First-principles data

| Crystal | Symmetry | System | Theory | Remark | Result |
|---|---|---|---|---|---|
| cubic Cd6RhO8 | Fm-3m, No. 225 | - | HSE06 | - | theoretical band gap 0.94 eV |
| hexagonal Mg4Pt2GaGe | P-6m2, No. 187 | - | r2SCAN | - | redness a* less yellowness b* -3.1 |
| chalcopyrite AgAlS2 | - | - | phonons at Γ and the response to a field (r²SCAN) | - | static permittivity, as AMSET was given it 7.6; polar phonon's effective energy 42 meV |
| monoclinic Zn3Ta2O8 | C2/c, No. 15 | gap: G0W0, wavelength: 589, thickness: 500 | r²SCAN with independent particles and G0W0's gap, where absorption reaches 1 per μm | by direct transitions alone, 0.21 eV above the indirect gap | photon energy at which absorption reaches 1 per μm 6.09 eV |
| Ga3AlSb4 | P-43m | - | G0W0 from r²SCAN | - | electrons' onset of fast impact ionisation by G0W0 4.67 eV; theoretical band gap by G0W0, as the ionisation rates use it 1.12 eV; holes' onset of fast impact ionisation by G0W0 4.2 eV; lifetime of electrons 15 eV above the conduction bottom by G0W0 0.47 fs |
| tetragonal Li2CdGeTe4 | I-42m, No. 121 | - | r²SCAN+rVV10 | - | volume 30.5 Å³/atom |
| RhTe6I3 | R-3c | - | perturbation theory (r²SCAN) | - | electronic permittivity, as AMSET was given it 12.3 |
| cubic Sr3WO6 | Fm-3m, No. 225 | - | MPB, on r²SCAN with the gap of HSE06 | - | least pitch of two waveguides at 450 nm 790 nm |